Calculated properties

r2SCAN+rVV10 gives the reaction SbH* → Sb* + H* (decomposition of an adsorbed fragment; the group's H moves to a surface Ge atom that is two bonds from its site) bridging the two atoms of one dimer (Ge and Ge) on otherwise bare Ge(001)-(2×1) (cell cross-section 2.56 nm² parallel to the surface) an interatomic distance of the newly created H-Ge bond in the reaction product of 1.54 Å. B2GP-PLYP-D3(BJ)//ωB97X-D3(BJ) predicts that the gas-phase dissociation V(tBu)Cl3 → V(tBu)Cl2 + Cl (remark: not checked against measurements; spin-contaminated) has a BDE at 0 K of 3.30 eV. r2SCAN predicts that an O atom (of a hydroxyl; neighbours In at 2.03 Å (which has 4 O), In at 2.17 Å (6 O); H at 0.969 Å; 0.97 Å from the defect) at interstitial H (charge +1; as a hydroxyl; nearest metals In at 2.4 Å, In at 2.4 Å, In at 3.0 Å, Ga at 3.1 Å and Ga at 3.1 Å) in amorphous InGaO_x (In/Ga = 2/1) (remark: not checked against measurements; a learned potential made the glass; without the cell's charged background, about 0.2 eV higher per unit of positive charge; with the core hole its sign may differ) has a ΔE_B(O 1s, initial state) with respect to the pristine-film O average of 0.20 eV and an initial-state chemical shift of the O 1s XPS binding energy from the same atom's defect-free value of 0.05 eV. r2SCAN with HSE06 band edges + a hydrogenic model with r2SCAN's band mass gives Se substituting for As (SeAs) in cubic InAl3As4 (space group No. 215) (atomically ordered alloy, growth limit most favourable to defect formation, selenium and arsenic chemical potentials of -1.18 and -0.5 eV, respectively, measured from the elements) (remark: not checked against measurements) a defect formation energy ΔH_D,q (q = 0, E_F = E_V) of 1.43 eV. r2SCAN+rVV10 gives the ligand transfer O* + COCl2 → O-COCl* + Cl*, which hands Cl to a top Sn atom (originally bonded to 5 O) on adsorbate-free rutile-type SnO2(110) (simulation cell with a 1.29 nm² cross-section parallel to the surface) (remark: not checked against measurements; sensitive to the slab's thickness) an adsorption energy before reaction (negative if bound) of -1.25 eV, a ΔE from the separated reactants to the product of -2.94 eV and an E_rxn at the lowest-energy site found, separated reactants → product of -3.05 eV. DD-r2SCAN predicts that a S–H defect pair (S_C–H_i) in 4H-carborundum (C(k) site, total magnetization 0 μ_B (q = +3) and 1 μ_B (q = +2)) (remark: a lower electronic state was found; it has rearranged away from the named sites; one charge is never the lowest (negative U); the pair isn't bound at some charges; one vibration describes it poorly; such barriers missed their lab check, and real ones can be far lower) has a classical h⁺ capture barrier (CCD curve crossing, q_initial = +2) of 0.21 eV. r2SCAN with a full core hole predicts that an O atom (neighbours Zn at 1.90 Å (which has 4 O), In at 2.07 Å (5 O), In at 2.11 Å (5 O); 2.89 Å from the defect) at an O vacancy (charge +2; the missing O was bonded to 3 In and 1 Zn; nearest metals Zn at 2.1 Å, In at 2.5 Å, In at 2.6 Å, In at 2.8 Å and Zn at 3.1 Å) in amorphous indium gallium zinc oxide with an atomic ratio of In:Ga:Zn = 5:1:3 (remark: such values missed their lab check; a learned potential made the glass; includes a lasting rearrangement of the glass) has an O K-edge XAS onset shift vs. the same atom in the defect-free structure of -0.62 eV and a shift in the center of gravity of the O K-edge absorption relative to the same atom without the defect of 0.19 eV. r2SCAN+rVV10//rev-vdW-DF2 gives CH3CH(CH3)NCH2 on Al-terminated NiAl(100) (remark: the same calculation in rev-vdW-DF2 missed its lab check on binding energies) a free energy of adsorption with harmonic vibrational contributions at 200 °C and 10 Pa of -1.58 eV, a free energy of adsorption with harmonic vibrational contributions at 300 °C and 10 Pa of -1.29 eV and a free energy of adsorption with harmonic vibrational contributions at 400 °C and 10 Pa of -1.01 eV. r2SCAN+rVV10 gives wurtzite Al0.67Sc0.33N with Zn on 8.33% of the cation sites and Hf on 8.33% of the cation sites (stress-free, one quasi-random Al24Sc16Hf4Zn4N48 cell, lowest unconstrained path found for polarization reversal in 48 formula units) an average volume per cation in the transition-state structure of 23.07 Å^3, a lattice parameter ratio c/a of the transition-state structure of 1.293 and a theoretical energy band gap (at the transition state) of 1.5 eV. rev-vdW-DF2 gives Ir(CH2CHCH2)(CO)3 adsorbed on Ir(211) with an O precoverage of 7.7 nm⁻² (1.82 nm² of surface per periodic cell) (remark: this method missed its lab check on clean surfaces; an adsorbed state may be short-lived; it may split as it lands) an energy of adsorption (negative = exothermic) of -2.26 eV and a weakening of adsorption relative to the clean surface (positive if weaker) of 1.72 eV. ωB97M-V without VV10//ωB97X-D3(BJ) predicts that gaseous Zr(NHtBu)(OMe)3 (name: (tert-butylamido)trimethoxozirconium) (remark: not checked against measurements) has an α_iso (static, electronic) of 23.1 Å^3. RPBE predicts that a single F adatom on bare CoSi2(111), ending in a Si-Co-Si trilayer (remark: not checked against measurements) has an adatom binding energy relative to the free atom (negative = bound) of -4.414 eV. PBEsol on HSE06 geometries predicts that Ru substituting for Al (RuAl) in α-aluminium oxide (space group No. 167) (charge +2, spin 3/2, about C3 symmetry, nucleus: Ru with 6 O at 1.89 to 1.96 Å, part of the defect and with the most spin) (remark: transition-metal guests' couplings missed their lab check; the orbital term is left out, and may be large) has an A_iso(¹⁰¹Ru) of 45.3 MHz and an axial component b of the ¹⁰¹Ru hyperfine tensor (A∥ = A_iso + 2b) of -0.34 MHz. ωB97M-V with measured sublimation enthalpies predicts that the reaction Ni(iPr-amd)2(g) → Ni(s) + 2 CH3CH(CH3)NCHCH3(g) + 2 C2H2(g) + 2 HCN(g) + 3 H2(g) (iPr-amd: N,N'-diisopropylacetamidinate) (remark: this method missed its lab check) has a ΔH_rxn(298 K) of 8.12 eV. PBEsol ΔSCF on r2SCAN+rVV10 geometries predicts that a surface O atom (bonded to 2 Hf, and to B of the adsorbate; 0.3 Å below the adsorbate-free surface's top heavy atom) beside intact adsorbed BF3 on aminated m-HfO2(001) (3.8 μ-NH2 nm⁻², 3.8 μ-OH nm⁻²) (at a coverage of 0.95/nm²) (remark: its lab check passed, but had no case like this; the surface is metastable, as it has a lower form) has a BE(O 1s) relative to E_vac of the surface prior to adsorption (single-line experimental calibration) of 535.78 eV and an O 1s core-level shift with respect to the substrate line of 0.96 eV. PBEsol on r2SCAN geometries predicts that an interstitial Ti atom in a-SiOₓ (x = 1.5) (q = +3, midgap Fermi level, mean over the most stable site in each supercell) (remark: not checked against measurements; the glass is a bond-switching model; the glass settled further in some cells) has a solution energy with bulk titanium as the reference state of 5.60 eV and a solution energy with a gas-phase Ti atom as reference of -0.23 eV.